Calculated properties

With HSE06, we obtain for an adatom of W on free-standing monolayer WS2 (2H) under 2% biaxial compression (remark: the same atoms are lower as another defect; a charge is only barely stable; such values missed their lab check) an ε(0/-1) − E_v of 2.55 eV, an E_c − ε(0/-1) of 0.00 eV and a (0/-1) charge transition level relative to the vacuum level of -3.49 eV.
With B3LYP-D4/C-PCM, we obtain for the first intermediate in the aqueous cleavage of the Ge-O bond of Ge(OH)3-OH by HF (3 further explicit waters, etchant at 1 mol/L, associative path; at this point: adduct) a Ge-O bond distance (bond to the leaving group) of 1.816 angstrom, a length of the new Ge-F bond of 1.884 angstrom and an angle between the newly formed bond and the leaving-group bond of 89 degrees.
Calculations on CH3C(CH2)NH2* → CH3C(CH)NH2* + H* on Co(0001) with rev-vdW-DF2 yield a TS C···H distance (bond cleavage) of 1.63 angstrom, a rigid-slab imaginary frequency at the first-order saddle point, given as a positive number of 809 cm-1, a Q_ads^TS (Bader, net) of -0.43 e and a ΔZPE‡ (forward) of -0.14 eV.
With optB88-vdW//rev-vdW-DF2, we obtain for SiHOH* → OH* + SiH* on Mo(111) (remark: not checked against measurements) a reaction energy for separately adsorbed reactants and products of -0.28 eV.